formula, space group, method, result
RuIr2Cu, P4/mmm, DFT-r2SCAN, field gradient Vzz (Ir) 10.1 ×10²¹ V/m²; field gradient's asymmetry (Ir) 0.00
AuF2, Cmce, r²SCAN+rVV10, field gradient Vzz (Au) -7.80 ×10²¹ V/m²; field gradient's asymmetry (Au) 0.45; quadrupole coupling size (Au) 103 MHz; highest NQR line (Au) 53.3 MHz
Ti2Ni2Ir2ZnAl, P-4m2, DFT-r2SCAN, field gradient Vzz (Ir) -1.49 ×10²¹ V/m²; field gradient's asymmetry (Ir) 0.10
BaMgPtAl, R3m, DFT-r2SCAN, field gradient Vzz (Pt) 15.6 ×10²¹ V/m²; field gradient's asymmetry (Pt) 0.00
LaMg11Pt, C2/m, DFT-r2SCAN, field gradient Vzz (Pt) -5.61 ×10²¹ V/m²; field gradient's asymmetry (Pt) 0.55
Cs3KAu2H6, P-3m1, r²SCAN+rVV10, field gradient Vzz (Au) 97.7 ×10²¹ V/m²; field gradient's asymmetry (Au) 0.00
Hf2IrPt5, Pbam, DFT-r2SCAN, field gradient Vzz (Ir) -5.12 ×10²¹ V/m²; field gradient's asymmetry (Ir) 0.44
Sr2AuAs, Amm2, r²SCAN+rVV10, field gradient Vzz (Au) 39.4 ×10²¹ V/m²; field gradient's asymmetry (Au) 0.23; quadrupole coupling size (Au) 522 MHz; highest NQR line (Au) 263 MHz